Calculated properties

Q: What does r2SCAN+rVV10 give for the reaction [C2H3O2]* + Hf(NO3)4 → NO3* + [C2H3O2]Hf(NO3)3* at a full inhibitor layer of acetic acid (bound by AcOH → C2H3O2* + ½ H2; 6.7 per nm²), less one molecule per cell, on Cu(111) (clean surface) (1.48 nm² cell) (remark: not checked against measurements; from a constrained structure, not a true saddle; the top may be a constrained point on the way into the layer)?
A: The transition-state energy referenced to the reactants at infinite separation is -0.60 eV.

Task: estimate the r2SCAN-D4//ωB97X-D3(BJ) result for the gas-phase dissociative ionization e⁻ + Rh(OMe)3 → Rh(OMe)2⁺ (rearranged) + OCH3 + 2 e⁻ (remark: not checked against measurements).
Answer: thermodynamic threshold (T = 0 K) 9.48 eV

Task: estimate the a collision-limit estimate on ωB97M(2)//PBE0-D3(BJ) result for the gas-phase reaction TiCl(OH)3 → TiCl(OH)2 + OH (remark: not checked against measurements).
Answer: upper bound on log10(k∞/s⁻¹) at 200 °C -29.3, upper bound on log10(k∞/s⁻¹) at 300 °C -21.0 and upper bound on log10(k∞/s⁻¹) at 400 °C -15.2

Q: What does PBE0-D3(BJ)//ωB97X-D3(BJ) give for dissociative electron attachment to gas-phase CF$_{3}$NF$_{2}$ forming NF$_{2}$⁻ and CF$_{3}$ (parent molecule: pentafluoromethylamine) (remark: not checked against measurements)?
A: The thermodynamic threshold (T = 0 K) is 1.63 eV.

Q: What does HSE06-D3(BJ)//r2SCAN+rVV10 give for the reaction GaCl(g) + NH2* → NH(GaHCl)* (insertion in a surface bond) at a surface Ga atom on otherwise H-covered GaN(0001) (H on three top atoms in four, a neighbouring Ga bears H, 1.05 nm² cell) (remark: not checked against measurements; the surface rearranged as it relaxed)?
A: The barrier height referenced to the adsorbed state is 3.07 eV, the apparent barrier referenced to separated reactants is 0.85 eV and the reverse activation energy is 1.82 eV.

Task: estimate the CCSD(T)//ωB97X-D3(BJ) result for the gas-phase dissociative ionization e⁻ + AlMe3(NHMe2) → AlMe2(NHMe2) + CH3⁺ + 2 e⁻ (remark: not checked against measurements).
Answer: thermodynamic threshold (T = 0 K) 13.48 eV

Q: What does PBE0-D3(BJ)//ωB97X-D3(BJ) give for gaseous Nb(NtBu)Cl (name: (tert-butylimido)chloroniobium) (remark: not checked against measurements; a ground state's spin is unsure)?
A: The EA (adiabatic) is 1.44 eV and the anion vertical detachment energy is 1.81 eV.

Q: What does DFT (PBEsol) give for Bi/Ta co-substituted anatase TiO$_{2}$ with 1 Bi and 1 Ta on the Ti sublattice per 8 f.u. (lowest arrangement found, stress-free, space group P1, the ideal anatase cell's axes a ≤ b) (remark: not checked against measurements; the cell is polar, so this may be a frozen ferroelectric's response; includes local shifts around the defects)?
A: The P$_{ionic}$ from formal oxidation states is 5.6 μC cm⁻².

Task: estimate the PBEsol ΔSCF on r2SCAN+rVV10 geometries result for a Cl atom (in CH3Cl2Si; bonded to Si, and to Ir of the surface) of reacted SiMeCl3 (split into CH3Cl2Si (on Ir) and Cl (on Ir)) on bare Ir(111) slab (coverage 0.98 per nm²) (remark: its lab check passed, but had no case like this; other products may be lower).
Answer: binding energy E$_{b}$ of the chlorine 2p3/2 level with respect to the Fermi energy after calibration to one experimental line 198.83 eV

Task: estimate the transition-state theory on r2SCAN+rVV10 result for tricarbonyl(cycloheptatriene)molybdenum adsorbed on bare TiN(100) (1.16 nm² cell) (remark: not checked against measurements; the adsorbed molecule has a nearly broken bond).
Answer: Arrhenius activation energy of molecular desorption at 250 °C 2.28 eV, log10 of the prefactor of molecular desorption in s⁻¹ at 250 °C 19.4, log10 of the first-order rate constant for molecular desorption in s⁻¹ at 150 °C -7.8, log10 of the first-order rate constant for molecular desorption in s⁻¹ at 250 °C -2.6, log10 of the first-order rate constant for molecular desorption in s⁻¹ at 350 °C 0.9 and log10 of the first-order rate constant for molecular desorption in s⁻¹ at 450 °C 3.4

Task: estimate the r2SCAN-D4//PBE0-D3(BJ) result for the gas-phase reaction SiCl3(dmae) → SiCl3 + dmae (dmae: 2-dimethylaminoethoxo) (remark: not checked against measurements).
Answer: bond dissociation enthalpy at 298 K 434.6 kJ mol⁻¹

Task: estimate the HISS result for substitutional La on the Hf site in m-hafnium(IV) oxide (net spin 1 μB at charge 0 and 0 μB at charge -1) (remark: this method missed its lab check).
Answer: transition level ε(-1/0) measured from the VBM 1.18 eV and transition level ε(-1/0) measured down from the CBM 5.39 eV

Q: What does r2SCAN+rVV10 give for the reaction P-O + H2 → P-H + H-O of one molecule with one P-O bond in PSG with a 1:8 P:Si atomic ratio (modeled as Si$_{32}$P$_{4}$O$_{74}$) (at one 1.58 Å bond picked for a low transition state, with the attacked P bonded to 4 O, and the leaving O to 1 P and 1 Si at an angle of 143° to the bond, with the molecule beside it, before it reacts) (remark: the glass is a bond-switching model)?
A: The internuclear distance r between the attacked phosphorus and the leaving oxygen is 1.58 Å, the P–H distance (attacked atom to the molecule's attacking atom) is 3.83 Å, the attacking hydrogen–transferred hydrogen separation is 0.75 Å and the leaving O–transferred H separation is 4.32 Å.

Q: What does TASK on r2SCAN+rVV10 geometries give for a short-circuited SrIrO$_{3}$(001)/wurtzite AlN(0001)/SrIrO$_{3}$(001) capacitor with SrO-terminated electrodes (8 cation planes thick, cubic perovskite SrIrO3 strained to fit the film, abrupt single-domain model) (remark: not checked against measurements; an electrode reconstructed; carriers spilled into the film in r2SCAN+rVV10, so barriers and fields reflect a pinned band edge, not the interface)?
A: The out-of-plane electric field E$_{film}$ (negative if opposed to the polarization P) is -19.5 MV/cm.

Task: estimate the HSE06 hybrid DFT result for a P interstitial in 2H-molybdenum(IV) telluride (remark: a lower state may be missing; not converged with the cell's size; this method missed its lab check).
Answer: transition level ε(0/+1) measured from the VBM 0.91 eV and transition level ε(0/+1) measured down from the CBM 0.30 eV

Task: estimate the r2SCAN meta-GGA result for tetragonal P42/nmc HfO$_{2}$ with Sr substituting 3.12% of the cation sites and charge-compensating vacancies on 1.56% of the O sites (clamped to the polar phase's (111) plane at -3% biaxial strain, in its own lowest orientation, one quasi-random Hf31SrO63 cell) (remark: the same calculation in r2SCAN+rVV10 missed its lab check; the tetragonal cell is distorted, and is tetragonal only on average).
Answer: energy above the polar Pca2_1 film -0.6 meV per formula unit